According to PBEsol+DMFT, In$_2$Co$_6$CN (Fm$\bar{3}$m) has a maximum PM-phase persistent d-shell moment of 0.494 Bohr magnetons, a largest equal-time local magnetic moment of any d shell of 1.492 Bohr magnetons and a mass enhancement factor of 1.971.